r2SCAN gives Pu2Os3Si in R-3m, no. 166 a worst-axis ρ0λ of 13.2 ×10⁻¹⁶ Ω m² and a transport spin polarisation of -5 %.
r2SCAN predicts that Ca6ZnGa in I4/mmm, no. 139 has a worst-axis ρ0λ of 31.8 ×10⁻¹⁶ Ω m².
r2SCAN gives Sc6P2TeSe3 in C2/m, no. 12 a worst-axis ρ0λ of 68.7 ×10⁻¹⁶ Ω m².
r2SCAN gives SrRh2SiP in I4mm, no. 107 a worst-axis ρ0λ of 17.6 ×10⁻¹⁶ Ω m².
r2SCAN predicts that Ca3Ni4B4N3 in I4/mmm, no. 139 has a worst-axis ρ0λ of 59.8 ×10⁻¹⁶ Ω m².
r2SCAN predicts that Ti8PdZn3 in P4/mmm, no. 123 has a worst-axis ρ0λ of 33.7 ×10⁻¹⁶ Ω m².
r2SCAN predicts that Ti4CrCo3 in P4/mmm has a worst-axis ρ0λ of 26.7 ×10⁻¹⁶ Ω m² and a transport spin polarisation of 32 %.
r2SCAN predicts that Sr2MgPt3Al4 in P-4m2, no. 115 has a worst-axis ρ0λ of 30.5 ×10⁻¹⁶ Ω m².
r2SCAN gives Sc3Au2Zn9 in Immm a worst-axis ρ0λ of 17.4 ×10⁻¹⁶ Ω m².
r2SCAN gives Sc3Co2Si7 in Cmmm, no. 65 a worst-axis ρ0λ of 27.4 ×10⁻¹⁶ Ω m².
r2SCAN gives La2Pd2Ga in C2/m, no. 12 a worst-axis ρ0λ of 31.3 ×10⁻¹⁶ Ω m².
r2SCAN predicts that LaZn2 in P6/mmm has a worst-axis ρ0λ of 14.1 ×10⁻¹⁶ Ω m² and a transport spin polarisation of 9 %.
r2SCAN predicts that Ti3VPt12 in P4/mmm has a worst-axis ρ0λ of 34.4 ×10⁻¹⁶ Ω m² and a transport spin polarisation of 1 %.
r2SCAN predicts that PdBi in P6_3/mmc, no. 194 has a worst-axis ρ0λ of 11.9 ×10⁻¹⁶ Ω m².
r2SCAN predicts that Ni3RhB2 in C2/m has a worst-axis ρ0λ of 15.2 ×10⁻¹⁶ Ω m².
r2SCAN+rVV10 gives CaLa3Bi2 in P-4m2, no. 115 a worst-axis ρ0λ of 929 ×10⁻¹⁶ Ω m².
r2SCAN predicts that SrIrPtAl5 in Imm2, no. 44 has a worst-axis ρ0λ of 20.7 ×10⁻¹⁶ Ω m².
r2SCAN gives Zr2Cu2Al3 in Cmcm, no. 63 a worst-axis ρ0λ of 31.4 ×10⁻¹⁶ Ω m².
r2SCAN gives HfTiSnC in P-3m1, no. 164 a worst-axis ρ0λ of 32.7 ×10⁻¹⁶ Ω m².
r2SCAN predicts that Ca2GeSi2 in C2/m, no. 12 has a worst-axis ρ0λ of 73.0 ×10⁻¹⁶ Ω m².
r2SCAN gives La3Pd2B2N3 in I4/mmm, no. 139 a worst-axis ρ0λ of 31.1 ×10⁻¹⁶ Ω m².
r2SCAN gives La3Rh4Ga2 in C2/m, no. 12 a worst-axis ρ0λ of 29.7 ×10⁻¹⁶ Ω m².
r2SCAN gives HgCd2 in I4/mmm a worst-axis ρ0λ of 11.4 ×10⁻¹⁶ Ω m².
r2SCAN predicts that La2IrAu3Ga4 in P-4m2, no. 115 has a worst-axis ρ0λ of 83.7 ×10⁻¹⁶ Ω m².
r2SCAN predicts that BaAu6Ga in R-3m has a worst-axis ρ0λ of 82.4 ×10⁻¹⁶ Ω m².
r2SCAN predicts that Ti7S12 in P-1, no. 2 has a worst-axis ρ0λ of 267 ×10⁻¹⁶ Ω m².
r2SCAN gives MgPd6Sb in P4/mmm, no. 123 a worst-axis ρ0λ of 17.0 ×10⁻¹⁶ Ω m².
r2SCAN predicts that Sc5Co2Te in I4/mcm has a worst-axis ρ0λ of 40.2 ×10⁻¹⁶ Ω m² and a transport spin polarisation of 7 %.
r2SCAN predicts that Ba2Ir3CuSn4 in P-4m2, no. 115 has a worst-axis ρ0λ of 51.0 ×10⁻¹⁶ Ω m².
r2SCAN predicts that TaCu2Zn in P4/mmm has a worst-axis ρ0λ of 9.50 ×10⁻¹⁶ Ω m².
r2SCAN predicts that Hf6Rh5Zn in Immm, no. 71 has a worst-axis ρ0λ of 20.6 ×10⁻¹⁶ Ω m².
r2SCAN gives HfAgB in P-3m1, no. 164 a worst-axis ρ0λ of 26.6 ×10⁻¹⁶ Ω m².